1. CHNH* fragmentation step giving CH* + NH* on an IrAl(110) slab with an Al/Ir mixed termination: optB88-vdW//rev-vdW-DF2 (remark: not checked against measurements) reaction energy for separately adsorbed reactants and products 0.24 eV
2. adatom of O on free-standing monolayer MoS2 (2H) under 2% biaxial compression: rev-vdW-DF2 (remark: such values missed their lab check) (-1/0) CTL above the VBM 2.08 eV, (-1/0) CTL below the CBM -0.27 eV, vacuum-aligned ε(0/-1) -3.98 eV